DFT results

BiLuTe3 (R3m, #160) by Boltzmann equation in r2SCAN+rVV10 -> relative coherence contribution to the lattice thermal conductivity at 300 K (BTE, r2SCAN) 2.19 %, ratio of maximum to minimum directional lattice thermal conductivity at 300 K from the Boltzmann transport equation with the r2SCAN functional 3.19, lowest principal lattice thermal conductivity at 300 K from the phonon Boltzmann equation with r2SCAN force constants 0.90 W/(m K), average relative linewidth ⟨Γ/ω⟩ at 300 K from the r2SCAN phonon Boltzmann equation 1.48 %, lattice thermal conductivity (κxx + κyy + κzz)/3 at 300 K (r2SCAN, BTE) 2.21 W/(m K)